Calculated properties

Within DFT-r2SCAN, BaPtIn3 (P4/nmm) is found to have an energy of formation of -0.70 eV/atom. tetragonal Zr$_{4}$InGe$_{7}$ (zirconium indium germanide) (No. 119) was studied in DFT-r2SCAN, where its energy of formation equals -0.59 eV/atom. Within DFT-r2SCAN, tetragonal B$_{2}$Co$_{2}$LaN (No. 139) is found to have an energy of formation of -0.69 eV/atom. Within DFT-r2SCAN, rhombohedral MgRh$_{4}$Ga$_{3}$ intermetallic (No. 166) is found to have an energy of formation of -0.78 eV/atom. monoclinic Cs$_{2}$Li$_{2}$ThTe$_{4}$ (cesium lithium thorium telluride) (No. 12) was studied in r2SCAN+rVV10, where its energy of formation equals -1.42 eV/atom. triclinic C$_{12}$H$_{12}$N$_{2}$O$_{5}$ (No. 2) was studied in r2SCAN+rVV10, where its energy of formation equals -0.19 eV/atom. In3Ti2Cl9 (Cmc21) was studied in r2SCAN+U+rVV10, where its energy of formation equals -1.50 eV/atom. tetragonal La$_{2}$Au$_{3}$ZnIn$_{4}$ intermetallic (No. 115) was studied in DFT-r2SCAN, where its energy of formation equals -0.64 eV/atom. Within r2SCAN+rVV10, monoclinic RaLaBr$_{4}$ (radium lanthanum bromide) (No. 15) is found to have an energy of formation of -2.29 eV/atom. Within DFT-r2SCAN, orthorhombic PSeY (No. 62) is found to have an energy of formation of -1.62 eV/atom. hexagonal ZrNiAs (zirconium nickel arsenide) (No. 194) was studied in DFT-r2SCAN, where its energy of formation equals -0.98 eV/atom. AgPdPtF6 (P42nm) was studied in DFT-r2SCAN, where its energy of formation equals -1.31 eV/atom. tetragonal Ni$_{2}$PdGa$_{2}$ intermetallic (No. 127) was studied in DFT-r2SCAN, where its energy of formation equals -0.38 eV/atom. tetragonal Pt$_{2}$Ge (platinum germanide) (No. 139) was studied in DFT-r2SCAN, where its energy of formation equals -0.43 eV/atom. Within r2SCAN+rVV10, triclinic C$_{12}$H$_{12}$Br$_{2}$N$_{2}$Zn (No. 2) is found to have an energy of formation of -0.15 eV/atom. monoclinic O$_{8}$PuRbS$_{2}$ (No. 13) was studied in DFT-r2SCAN, where its energy of formation equals -2.17 eV/atom. Within r2SCAN+rVV10, monoclinic Tl$_{3}$YPu$_{2}$Te$_{6}$ (thallium yttrium plutonium telluride) (No. 12) is found to have an energy of formation of -1.11 eV/atom. Y2RhAuAl4 (Amm2) was studied in DFT-r2SCAN, where its energy of formation equals -0.82 eV/atom. Within r2SCAN+rVV10, triclinic C$_{9}$H$_{15}$N$_{3}$O (No. 2) is found to have an energy of formation of -0.18 eV/atom. rhombohedral FeInO$_{3}$ (iron indium oxide) (No. 148) was studied in r2SCAN+U, where its energy of formation equals -1.77 eV/atom. Within DFT-r2SCAN, cubic C$_{3}$CsMnN$_{3}$ (No. 225) is found to have an energy of formation of -0.24 eV/atom. rhombohedral LaPSY (No. 160) was studied in DFT-r2SCAN, where its energy of formation equals -2.15 eV/atom. Ta2PdS5 (Cmcm) was studied in r2SCAN+rVV10, where its energy of formation equals -0.97 eV/atom. Within DFT-r2SCAN, trirutile CuO$_{6}$Ta$_{2}$ is found to have an energy of formation of -2.54 eV/atom. Within DFT-r2SCAN, rhombohedral CaPd$_{4}$Ga$_{2}$Al intermetallic (No. 166) is found to have an energy of formation of -0.74 eV/atom. Within DFT-r2SCAN, triclinic La$_{6}$YRh$_{4}$ intermetallic (No. 1) is found to have an energy of formation of -0.57 eV/atom. Na6WO6 (R-3) was studied in DFT-r2SCAN, where its energy of formation equals -1.98 eV/atom. tetragonal CrAu$_{6}$In intermetallic (No. 123) was studied in DFT-r2SCAN, where its energy of formation equals -0.09 eV/atom. Within DFT-r2SCAN, orthorhombic RhPdGe (rhodium palladium germanide) (No. 62) is found to have an energy of formation of -0.51 eV/atom. LaCu9Al2 (I41/amd) was studied in DFT-r2SCAN, where its energy of formation equals -0.20 eV/atom. monoclinic Rh$_{4}$SnAs$_{3}$ (rhodium tin arsenide) (No. 6) was studied in DFT-r2SCAN, where its energy of formation equals -0.53 eV/atom. hexagonal H$_{3}$LaO$_{12}$S$_{3}$ (No. 173) was studied in DFT-r2SCAN, where its energy of formation equals -1.72 eV/atom.